DFT results

Ca15Mg6Sb4As2S12 (13-5) (space group No. 12) | r²SCAN+rVV10 | E_surf 0.67 J m⁻²
Cu2Al2TeSe3 (space group No. 5) | HSE | net magnetic moment μ 0.00 μB per atom